DFT results

We ran optB88-vdW on fluorite-type PtSn2 (space group Fm-3m) (+2.4% biaxial strain in the (110) plane) and found that its lowest optical phonon at the zone centre (negative if imaginary) is 95.24 cm⁻¹.

When In6P2AsSb3 (space group P3m1) is calculated with r2SCAN, the lowest optical phonon at the zone centre (negative if imaginary) is 24.92 cm⁻¹.

We ran r2SCAN on Ti2HfBi (space group P4/mmm) (with the lattice vectors of Ti2TaBi) and found that its lowest optical phonon at the zone centre (negative if imaginary) is 108.7 cm⁻¹.

When CuAl3As2Se2 (space group P-4m2) is calculated with PBEsol, the lowest optical phonon at the zone centre (negative if imaginary) is 56.37 cm⁻¹.

When alpha-Bi2SeO5 is calculated with rVV10, the lowest optical phonon at the zone centre (negative if imaginary) is 11.03 cm⁻¹.

When InAlS2 (space group I4/mcm) is calculated with PET-OMat-S (machine-learned potential), the lowest optical phonon at the zone centre (negative if imaginary) is 39.54 cm⁻¹.

We ran GAM on MgCa3O4 (space group P-43m) (with the lattice vectors of MgCd3O4) and found that its lowest optical phonon at the zone centre (negative if imaginary) is 181.8 cm⁻¹.

When MnZnGe (space group P4/nmm) is calculated with HISS (remark: not the ground state), the lowest optical phonon at the zone centre (negative if imaginary) is 61.27 cm⁻¹.

When BaCa3MgTe5 (space group Cm) is calculated with PBEsol, the lowest optical phonon at the zone centre (negative if imaginary) is 47.23 cm⁻¹, the mean electronic relative permittivity is 7.200 and the long-wavelength refractive index (mean over directions) is 2.683.

When In4Ga2P3Sb3 (space group Pmm2) is calculated with r2SCAN, the lowest optical phonon at the zone centre (negative if imaginary) is 32.62 cm⁻¹, the mean lattice thermal conductivity at 300 K is 9.231 W/(m K) and the mean lattice thermal conductivity at 300 K with a single isotope of each element is 9.294 W/(m K).

We ran LDA on rutile SnO2 (space group P4_2/mnm) ((100) in-plane biaxial strain of -3.6%) and found that its lowest optical phonon at the zone centre (negative if imaginary) is 131.2 cm⁻¹.

We ran r2SCAN on CsScGeBr6 (space group P312) and found that its lowest optical phonon at the zone centre (negative if imaginary) is 21.37 cm⁻¹, its mean electronic relative permittivity is 3.357, its long-wavelength refractive index (mean over directions) is 1.832 and its birefringence (extraordinary less ordinary index) is -0.269.